Simulation summary

Q: What does one-shot HSE06 on r2SCAN+rVV10 orbitals and geometries give for a freestanding HfO2 membrane with (010) faces and 7 cation layers, derived from the polar oIII polymorph (Pca2_1) (polar along c, both faces bare) (remark: not checked against measurements; the k-mesh can miss a band edge)?
A: The electron affinity (from the bulk band edge, face with the higher vacuum level) is 2.29 eV and the electron affinity (from the bulk band edge, face with the lower vacuum level) is 2.08 eV.